Sr2ZnTeO6 (I4/m) was studied in r2SCAN+U, where its ΔH_f equals -2.32 eV per atom. In3SbS6 (P2_1/m) was studied in r2SCAN+rVV10, where its ΔH_f equals -0.64 eV per atom. Within DFT (r2SCAN), MgCd2Se3 (Cc) is found to have a ΔH_f of -1.00 eV per atom. Mg3Hg2Se5 (C2) was studied in r2SCAN+rVV10, where its ΔH_f equals -0.95 eV per atom. RaSc2F8 (C2/m) was studied in DFT (r2SCAN), where its ΔH_f equals -4.23 eV per atom. ZnInPS (R3m) was studied in hybrid DFT (HSE06), where its ΔH_f equals -0.59 eV per atom. Within r2SCAN+rVV10, rubidium hexahydroxostannate(IV) (Rb2Sn(OH)6) (R-3) is found to have a ΔH_f of -1.48 eV per atom. Within DFT (r2SCAN), KLiSn (Cmcm) is found to have a ΔH_f of -0.25 eV per atom.